Simulation summary

| formula | case | theory | remark | isotropic hyperfine interaction with the indium-115 nucleus [MHz] | ¹¹⁵In hyperfine interaction along the principal axis of weakest coupling [MHz] | principal ¹¹⁵In hyperfine coupling constant of intermediate magnitude [MHz] | principal value of A(¹¹⁵In) with the largest magnitude [MHz] |
|---|---|---|---|---|---|---|---|
| amorphous In-Ga-Zn oxide (In:Ga:Zn = 1:4:1) | In atom (neighbours O at 2.01, 2.05, 2.07 and 2.08 Å; nearest metal Ga at 3.16 Å; 3.41 Å from the defect) at an O vacancy holding one H (charge 0; as H on metal; the missing O was bonded to 3 Ga; nearest metals Ga at 1.8 Å, Ga at 2.1 Å, Ga at 2.3 Å, Zn at 2.8 Å and Ga at 3.1 Å) | LAK on r²SCAN geometries | not checked against measurements; a learned potential made the glass; the isotropic part lacks core polarization; this form is never the stable one in HSE06 | 112 | 110 | 110 | 116 |
| amorphous InGaZnO_x (In/Ga/Zn molar ratio 2/3/1) | In atom (neighbours O at 2.09, 2.09, 2.10, 2.12 and 2.27 Å; nearest metal Zn at 3.25 Å; 4.39 Å from the defect) at an O vacancy holding one H (charge 0; as H on metal; the missing O was bonded to 1 In, 2 Ga and 1 Zn; nearest metals Ga at 1.9 Å, Zn at 2.1 Å, Ga at 2.5 Å, In at 2.7 Å and Ga at 3.3 Å) | HSE06 on r²SCAN geometries | not checked against measurements; a learned potential made the glass; it may ionize in a larger cell; this method's Ga and In couplings were 30 to 70% too small in two measured radicals; the isotropic part lacks core polarization; this form is never the stable one in HSE06 | 334 | 330 | 330 | 342 |